Computed values

Within DFT-HSE06, a vacant O site near the interface of the HfO2/SiO2 stack on the (001) face of Si (interface 3, second contact of SiO2 with HfO2, 0.1 Å into a-SiO2, site coordinated by 3 Hf) (remark: one site in one model; this method missed its lab check) is found to have a vertical CTL (+1 → 0) referenced to the Si VBM of 1.28 eV, an E_relax after vertical transition (+1 → 0) of 0.92 eV and a ΔQ = (Σ m_i ΔR_i²)^½ between charge states +1 and 0 of 4.7 amu^½ Å.
a vacant Si site near the SiO2/Si(001) interface (structural model 3) (Δz = 3.4 Å into Si from interface 1, site with coordination 4 (all Si)) was studied in DFT-HSE06 (remark: one site in one model; a nearby site is lower; a lower state of another sort isn't counted; includes a wider rearrangement of the stack; this method missed its lab check), where its vertical CTL (0 → -1) referenced to the Si VBM equals 1.21 eV, its E_relax after vertical transition (0 → -1) equals 0.29 eV, its vertical CTL (-1 → 0) referenced to the Si VBM equals 0.61 eV, its E_relax after vertical transition (-1 → 0) equals 0.30 eV and its ΔQ = (Σ m_i ΔR_i²)^½ between charge states 0 and -1 equals 4.3 amu^½ Å.